{"compound": "Cs2TlAs7", "space_group": "No. 19", "system": "temperature: 300", "method": "r2SCAN+rVV10", "maximum directional lattice thermal conductivity at 300 K from the Boltzmann transport equation with r2SCAN [W m-1 K-1]": 0.22, "isotopically pure average lattice thermal conductivity at 300 K (r2SCAN, BTE) [W m-1 K-1]": 0.20, "Γ_4ph/Γ_total of heat-carrying phonons at 300 K (r2SCAN, BTE) [%]": 14.8, "Λ50 at 300 K (phonon BTE, r2SCAN) [nm]": 8.1, "lattice contribution to the thermal conductivity along a at 300 K (Boltzmann transport, r2SCAN functional) [W m-1 K-1]": 0.22, "r2SCAN lattice thermal conductivity κL in the b direction at 300 K from the phonon Boltzmann equation [W m-1 K-1]": 0.20}
{"compound": "calcium titanium oxide (CaTiO3)", "space_group": "No. 161", "method": "r2SCAN", "electronic contribution to the dielectric constant": 5.22, "lowest optical phonon frequency at Γ [1/cm]": 107, "maximum zone-center phonon frequency with LO-TO splitting [1/cm]": 831, "mean infrared-active phonon frequency [1/cm]": 169, "measured": "CaTiO3 (Pnma): electronic permittivity = 6 (from n squared)"}
{"compound": "MgCu3", "space_group": "Pm-3m", "method": "r2SCAN", "rms electron velocity at the Fermi level [10⁵ m/s]": 11.23, "plasma frequency along the a axis [eV]": 8.75, "unscreened plasma frequency along b [eV]": 8.75, "Drude plasma frequency for E ∥ c [eV]": 8.75}
{"compound": "SrLa2Nb2WO12", "space_group": "No. 14", "method": "HSE06", "calculated electronic band gap [eV]": 5.3}
{"compound": "NbAl", "space_group": "P4/mmm", "method": "r2SCAN", "atomic volume [Å3/atom]": 17}
{"compound": "ZrTeSe2", "space_group": "No. 31", "method": "HSE06", "calculated min. direct gap [eV]": 1.09, "bandgap calculated with spin–orbit coupling (SOC) [eV]": 0.76}
{"compound": "TlBiTe2", "space_group": "Fd-3m", "method": "HSE06", "calculated min. direct gap [eV]": 0.75}
{"compound": "Zr3B2N2(10-10)", "space_group": "No. 187", "method": "r2SCAN", "surface energy γ [J/m2]": 2.5}
{"compound": "Al2PN", "space_group": "I-42d", "method": "r2SCAN", "total magnetic moment per atom [Bohr magnetons per atom]": 0.0}
{"compound": "ilmenite nickel titanium oxide(10-14)", "method": "r2SCAN", "ionisation energy [eV]": 6.6}
{"compound": "BaCdSnP2", "space_group": "R-3m", "system": "temperature: 600, bands: hse06, carriers: holes, doping: 19", "method": "AMSET without the carriers' screening of phonons (r2SCAN's bands fitted to HSE06's, with spin-orbit coupling)", "hole mobility at 600 K (AMSET) [cm² V⁻¹ s⁻¹]": 23, "hole mobility μh at 600 K along the second-highest-mobility axis (AMSET) [cm² V⁻¹ s⁻¹]": 27, "Fröhlich scattering fraction for holes in the impurity-free crystal at 600 K [%]": 92, "Fröhlich scattering rate for holes in the pristine material at 600 K [per ps]": 107.2, "hole drift mobility μ computed using AMSET at a carrier density of 10¹⁹ cm⁻³ and 600 K [cm² V⁻¹ s⁻¹]": 21, "AMSET-predicted p-type electrical conductivity at a carrier density of 10¹⁹ cm⁻³ and T = 600 K [S/cm]": 34}
{"compound": "Mg3TaO2N2", "space_group": "No. 123", "method": "r2SCAN", "total magnetic moment per atom [Bohr magnetons per atom]": 0.0}
{"compound": "BaTeF6", "space_group": "No. 19", "method": "r2SCAN", "shear elastic modulus [GPa]": 20, "Young's modulus of elasticity [GPa]": 51}
{"compound": "Rb4NaLu3Ta2O12", "space_group": "P21212", "method": "r2SCANh", "static dielectric constant": 14}
{"compound": "KTlS", "space_group": "Pnma", "method": "PBEsol", "bulk modulus [GPa]": 16}
{"compound": "Ba2Sr2AsPH2(102)", "space_group": "No. 4", "method": "r2SCAN+rVV10", "surface energy γ [J/m2]": 0.6}
{"compound": "PbLa2S4", "space_group": "No. 122", "method": "r2SCAN", "bulk modulus [GPa]": 68}
{"compound": "Zn2SiS2", "space_group": "No. 160", "system": "temperature: 300", "method": "r2SCAN", "maximum directional lattice thermal conductivity at 300 K from the Boltzmann transport equation with r2SCAN [W m-1 K-1]": 22.99, "isotopically pure average lattice thermal conductivity at 300 K (r2SCAN, BTE) [W m-1 K-1]": 22.44, "Γ_4ph/Γ_total of heat-carrying phonons at 300 K (r2SCAN, BTE) [%]": 11.2, "Λ50 at 300 K (phonon BTE, r2SCAN) [nm]": 282.0, "lattice contribution to the thermal conductivity along a at 300 K (Boltzmann transport, r2SCAN functional) [W m-1 K-1]": 22.99, "r2SCAN lattice thermal conductivity κL in the b direction at 300 K from the phonon Boltzmann equation [W m-1 K-1]": 22.99}
{"compound": "LiLuMo3O8(10-11)", "space_group": "No. 186", "method": "r2SCAN+U", "remark": "may be polar", "surface energy γ [J/m2]": 1.8}
{"compound": "MnNb3S6", "space_group": "No. 182", "method": "r2SCAN", "largest local moment [μB]": 4.13, "magnetic polarization J [T]": 0.27, "modulus of the electron spin polarization P(EF) [%]": 54, "energy gain of the FM state over the most stable alternative spin configuration [meV per magnetic atom]": 13}
{"compound": "Na2CuOsO6", "space_group": "I4/m", "method": "r2SCAN+U", "largest local moment [μB]": 0.67, "magnetic polarization J [T]": 0.00, "energy gain of the FM state over the most stable alternative spin configuration [meV per magnetic atom]": -40.1}
{"compound": "zincblende zinc(II) sulfide", "space_group": "No. 216", "method": "HSE06, of the electrons alone, at long wavelengths", "birefringence": 0.000, "optical refractive index": 2.265, "measured": "refractive index = 2.4 (β); ZnS (wurtzite, P63mc): size of the birefringence = 0.004 (single crystal, at 1400 nm)"}
{"compound": "Ag2Ti2VO6(PO4)", "space_group": "No. 33", "system": "(100) face", "method": "r2SCAN+rVV10", "surface energy γ [J/m2]": 1.0}
{"compound": "NaNbTe2", "space_group": "P63/mmc", "method": "r2SCAN+rVV10", "bulk modulus [GPa]": 52}
{"compound": "AlSi8As", "space_group": "R3m", "method": "r2SCAN+rVV10", "atomic volume [Å3/atom]": 21}
{"compound": "LuCu2Zn2P3", "space_group": "R-3m", "method": "HSE06", "calculated electronic band gap [eV]": 0.0}
{"compound": "GaSI7", "space_group": "No. 7", "method": "HSEsol", "electronic contribution to the dielectric constant": 4.99, "lowest optical phonon frequency at Γ [1/cm]": 18, "maximum zone-center phonon frequency with LO-TO splitting [1/cm]": 313}
{"compound": "Cs2Bi2V2MoO12", "space_group": "Cc", "system": "(110) surface", "method": "r2SCAN", "surface energy γ [J/m2]": 0.3}
{"compound": "indium monoxide (InO)", "space_group": "No. 139", "method": "r2SCAN's bands fitted to HSE06's (with spin-orbit coupling)", "HSE06 band gap of the underlying bands, including spin–orbit coupling [eV]": 1.64}
{"compound": "CaGa2P2", "space_group": "No. 166", "method": "HSE06+D3", "formation energy [eV atom⁻¹]": -0.8}
{"compound": "CaCu2O2", "space_group": "No. 141", "method": "r2SCAN+U, harmonic", "lowest optical phonon frequency at Γ from r2SCAN+U (negative if imaginary) [1/cm]": 49, "max. phonon frequency at q = 0 (r2SCAN+U, without NAC) [1/cm]": 623, "lowest phonon frequency at cell-doubling wave vectors (r2SCAN+U, negative if imaginary) [1/cm]": -23, "frequency of the most unstable phonon mode from r²SCAN+U (negative, or 0 if all modes are stable) [1/cm]": -23, "highest lattice vibrational frequency from r2SCAN with a Hubbard U correction [1/cm]": 688}
{"compound": "MgZn2O3", "space_group": "No. 44", "method": "PBEsol, with HSE06's band energies", "absolute value of the Seebeck coefficient S at n = 10¹⁸ cm⁻³ (n-type, same model) [μV/K]": 290, "n-type density-of-states effective mass from HSE06 bands [m_0]": 0.30}